Calculated properties

reaction 3 MoO2Cl2(g) + SiCl4(g) + 11 H2(g) → Mo3Si(s) + 10 HCl(g) + 6 H2O(g) by rev-vdW-DF2 (remark: this method missed its lab check, putting depositions too far uphill) -> electronic energy change of the reaction, ΔE 3.23 eV, reaction free energy ΔG(T = 200 °C, p$_i$ = 1 bar for each gas) 3.11 eV, reaction free energy ΔG(T = 300 °C, p$_i$ = 1 bar for each gas) 2.85 eV, reaction free energy ΔG(T = 400 °C, p$_i$ = 1 bar for each gas) 2.62 eV
reaction Ni(acac)2(g) + Si2H6(g) → NiSi2(s) + 2 CH3C(O)CHCCH2(g) + 2 H2(g) + 2 H2O(g), acac: acetylacetonate by RPBE//rev-vdW-DF2 (remark: this method missed its lab check, putting depositions too far uphill) -> electronic energy change of the reaction, ΔE 1.59 eV, reaction free energy ΔG(T = 200 °C, p$_i$ = 1 bar for each gas) -1.50 eV, reaction free energy ΔG(T = 300 °C, p$_i$ = 1 bar for each gas) -2.10 eV, reaction free energy ΔG(T = 400 °C, p$_i$ = 1 bar for each gas) -2.70 eV
reaction Co(CO)4(g) → Co(s) + 2 C(s) + 2 CO2(g) by r2SCAN+rVV10//rev-vdW-DF2 (remark: this method missed its lab check, putting depositions too far uphill) -> electronic energy change of the reaction, ΔE -2.86 eV, reaction free energy ΔG(T = 200 °C, p$_i$ = 1 bar for each gas) -2.93 eV, reaction free energy ΔG(T = 300 °C, p$_i$ = 1 bar for each gas) -2.95 eV, reaction free energy ΔG(T = 400 °C, p$_i$ = 1 bar for each gas) -2.97 eV
reaction Co(tmeda)Cl2(g) + H2(g) → Co(s) + tmeda(g) + 2 HCl(g), tmeda: tetramethylethylenediamine by RPBE//rev-vdW-DF2 (remark: this method missed its lab check, putting depositions too far uphill) -> electronic energy change of the reaction, ΔE 0.49 eV, reaction free energy ΔG(T = 200 °C, p$_i$ = 1 bar for each gas) -0.29 eV, reaction free energy ΔG(T = 300 °C, p$_i$ = 1 bar for each gas) -0.43 eV, reaction free energy ΔG(T = 400 °C, p$_i$ = 1 bar for each gas) -0.58 eV
reaction Ru(chd)(CO)3(g) + 8 Al(CH3)3(g) → RuAl6(s) + 2 AlH(CH3)2(g) + C6H6(g) + 3 CO(g) + 20 CH3(g), chd: 1,3-cyclohexadiene by optB88-vdW//rev-vdW-DF2 (remark: this method missed its lab check, putting depositions too far uphill) -> electronic energy change of the reaction, ΔE 37.02 eV, reaction free energy ΔG(T = 200 °C, p$_i$ = 1 bar for each gas) 24.01 eV, reaction free energy ΔG(T = 300 °C, p$_i$ = 1 bar for each gas) 21.74 eV, reaction free energy ΔG(T = 400 °C, p$_i$ = 1 bar for each gas) 19.49 eV
the reaction Mo((CH3)3CN)2(N(CH3)2)2(g) + Zn(C2H5)2(g) → Mo(s) + Zn(g) + 2 CH3C(CH2)CH3(g) + 2 C2H4(g) + 4 HCN(g) + 6 H2(g) by optB88-vdW//rev-vdW-DF2 (remark: this method missed its lab check, putting depositions too far uphill) -> electronic energy change of the reaction, ΔE 10.78 eV, reaction free energy ΔG(T = 200 °C, p$_i$ = 1 bar for each gas) 0.39 eV, reaction free energy ΔG(T = 300 °C, p$_i$ = 1 bar for each gas) -1.41 eV, reaction free energy ΔG(T = 400 °C, p$_i$ = 1 bar for each gas) -3.22 eV
reaction Co(acac)2(g) + 2 SiH3CH3(g) → CoSi2(s) + 4 C2H2(g) + 4 CO(g) + 9 H2(g), acac: acetylacetonate by RPBE//rev-vdW-DF2 (remark: this method missed its lab check, putting depositions too far uphill) -> electronic energy change of the reaction, ΔE 14.06 eV, reaction free energy ΔG(T = 200 °C, p$_i$ = 1 bar for each gas) 2.99 eV, reaction free energy ΔG(T = 300 °C, p$_i$ = 1 bar for each gas) 1.09 eV, reaction free energy ΔG(T = 400 °C, p$_i$ = 1 bar for each gas) -0.84 eV
reaction Ni(CH2CHCH2)Cp(g) + 5 Al(CH3)3(g) → NiAl3(s) + 2 AlCp(g) + 13/2 C2H2(g) + 16 H2(g) by rev-vdW-DF2 (remark: this method missed its lab check, putting depositions too far uphill) -> electronic energy change of the reaction, ΔE 21.20 eV, reaction free energy ΔG(T = 200 °C, p$_i$ = 1 bar for each gas) 8.43 eV, reaction free energy ΔG(T = 300 °C, p$_i$ = 1 bar for each gas) 6.39 eV, reaction free energy ΔG(T = 400 °C, p$_i$ = 1 bar for each gas) 4.32 eV
the reaction Nb(N(CH3)2)5(g) + 2 SiH4(g) → NbSi2(s) + 5 HCN(g) + 13/2 H2(g) + 5 CH4(g) by r2SCAN+rVV10//rev-vdW-DF2 (remark: this method missed its lab check, putting depositions too far uphill) -> electronic energy change of the reaction, ΔE 5.78 eV, reaction free energy ΔG(T = 200 °C, p$_i$ = 1 bar for each gas) -4.55 eV, reaction free energy ΔG(T = 300 °C, p$_i$ = 1 bar for each gas) -6.41 eV, reaction free energy ΔG(T = 400 °C, p$_i$ = 1 bar for each gas) -8.27 eV
reaction 3 Ir(Me-amd)(CO)2(g) + 5/2 Si2H6(g) → Ir3Si5(s) + 3 CH3CHNCH3(g) + 3 HCN(g) + 6 CO(g) + 9 H2(g), Me-amd: N,N'-dimethylacetamidinate by r2SCAN+rVV10//rev-vdW-DF2 (remark: this method missed its lab check, putting depositions too far uphill) -> electronic energy change of the reaction, ΔE 3.42 eV, reaction free energy ΔG(T = 200 °C, p$_i$ = 1 bar for each gas) -7.13 eV, reaction free energy ΔG(T = 300 °C, p$_i$ = 1 bar for each gas) -9.04 eV, reaction free energy ΔG(T = 400 °C, p$_i$ = 1 bar for each gas) -10.95 eV
reaction Al(N(CH3)2)3(g) + Rh(CH2CHCH2)(CO)2(g) → RhAl(s) + CH3CHCH2(g) + HN(CH3)2(g) + 2 CH3NCH2(g) + 2 CO(g) by optB88-vdW//rev-vdW-DF2 (remark: this method missed its lab check, putting depositions too far uphill) -> electronic energy change of the reaction, ΔE 1.82 eV, reaction free energy ΔG(T = 200 °C, p$_i$ = 1 bar for each gas) -1.37 eV, reaction free energy ΔG(T = 300 °C, p$_i$ = 1 bar for each gas) -1.97 eV, reaction free energy ΔG(T = 400 °C, p$_i$ = 1 bar for each gas) -2.57 eV
reaction 2 RuCl4(g) + 17 SiH2Cl2(g) → Ru2Si3(s) + 14 SiHCl3(g) + 10 H2(g) by rev-vdW-DF2 (remark: this method missed its lab check, putting depositions too far uphill) -> electronic energy change of the reaction, ΔE -14.27 eV, reaction free energy ΔG(T = 200 °C, p$_i$ = 1 bar for each gas) -16.03 eV, reaction free energy ΔG(T = 300 °C, p$_i$ = 1 bar for each gas) -16.32 eV, reaction free energy ΔG(T = 400 °C, p$_i$ = 1 bar for each gas) -16.64 eV